Calculated properties

Q: What does r2SCAN give for Sr3Mg2Ag2Bi4 (P-3m1)?
A: The bulk modulus is 40 GPa.

Q: What does SevenNet-l3i5 (machine-learned potential) give for Sc<sub>4</sub>FeCo<sub>3</sub> (P4/mmm, tetragonal)?
A: The bulk modulus is 116 GPa.

Task: estimate the r2SCAN result for Mn<sub>3</sub>FeHg<sub>2</sub>Al<sub>2</sub> (Fmmm, orthorhombic) (remark: doubtful).
Answer: bulk modulus 98 GPa

Q: What does PET-OMAD-S (machine-learned potential) give for Lu<sub>2</sub>AsTe (P-3m1, trigonal)?
A: The bulk modulus is 60 GPa.

Q: What does PET-OMat-S (machine-learned potential) give for Ca3Hg2As4 (C2/m)?
A: The bulk modulus is 44 GPa.

Task: estimate the PBEsol result for Zr<sub>6</sub>ZnBi<sub>2</sub> (P-62m, hexagonal).
Answer: bulk modulus 111 GPa

Q: What does SevenNet-l3i5 (machine-learned potential) give for Rb<sub>2</sub>Sn<sub>2</sub>SbBi (P3m1, trigonal)?
A: The bulk modulus is 12 GPa.

Task: estimate the PET-MAD-S 1.6 (machine-learned potential) result for ZnAuAg3 (P1).
Answer: bulk modulus 92 GPa